First-principles data

Calculations on the first saddle point on the reaction path for Al–P bond rupture by HCl in water-solvated AlCl₂(H₂O)-PH₂ (cluster model for AlP) (3 further explicit waters, etchant at 1 mol/L, its parts already together, a path on which the metal first binds the new group; at this point: H transfer) with B3LYP-D4/C-PCM yield an interatomic distance r(Al-P) for the bond to the departing group of 2.369 Å and an imaginary-mode frequency νi (magnitude) of 1040 cm^-1.